Calculations on monoclinic Cu2SnS3 with r²SCAN yield a bulk modulus B0 of 75 GPa.